formula; symmetry; system; method; remark; result
Cr6GaGe; Pm-3, #200; biaxially strained by +2.4% in the (001) plane; SCAN; -; density of states within about 0.2 eV of the Fermi level 0.771 states/eV per atom
CdZn6Se7; R3m, #160; -; r2SCAN+SOC; -; mean electron effective mass 0.12 m_e
MoCuAl2; P4/mmm, #123; biaxially strained by +2.4% in the (100) plane; r²SCAN; -; "reflectance at 589 nm 41.87 %; refractive index at 589 nm 2.997; extinction coefficient at 589 nm 2.156; refractive index at 193 nm 2.032; extinction coefficient at 193 nm 2.528"
simple cubic antimony; -; -; r²SCAN; -; "density of states within about 0.2 eV of the Fermi level 0.477 states/eV per atom; mean Fermi velocity 16.10 10⁵ m/s"
Hg3ZnSTe3; R3m, #160; sheared by +3.6% between the [11-20] and [0001] axes; GW (G0W0@r2SCAN); -; calculated band gap 0.35 eV
YGa; Cmcm, #63; ε_[100] = +1%, uniaxial; HSE12s; -; calculated band gap 0.00 eV
Sr2CdH6; P-3m1, #164; lattice fixed to that of Sr2MgH6; r²SCAN; -; "hole mass (harmonic mean over directions) 0.414 m_e; shear modulus (Hill average) 38.67 GPa; Young's modulus (Hill average) 94.85 GPa; elastic constant C11 104.8 GPa; elastic constant C12 32.74 GPa"
TiNbCo4; R3m, #160; -; r²SCAN; doubtful; "density of states within about 0.4 eV of the Fermi level 1.125 states/eV per atom; spin polarisation near the Fermi level -6.78 %; largest spin moment on one atom 1.527 μB; energy relative to the F-43m order -13.33 meV/atom"
B5P2AsSb2; P1, #1; P1 ordered phase, 56% dissimilar pairs; TASK; -; hole mass (harmonic mean over directions) 0.225 m_e
PtNiAl2; P4/mmm, #123; P4/mmm ordered phase, 67% dissimilar pairs; PBEsol+DMFT; -; calculated band gap 0.00 eV
Ti4Al3; P6/mmm, #191; -; SevenNet-0 (machine-learned potential); without LO-TO splitting; highest zone-center phonon frequency 480 cm-1
Sc2NbMo3; R-3m, #166; -; r²SCAN; -; "density 6.984 g/cm³; mean distance to the nearest neighbour 2.848 Å; lattice constant a 5.371 Å; lattice constant c 13.44 Å; mean distance from the Sc site to its 16 nearest neighbours 3.207 Å"